First-principles data

[r²SCAN+rVV10, calibrated] I3 La3 Sn1 [I4132, cubic], element: Sn: IS (119Sn) = 1.96 mm/s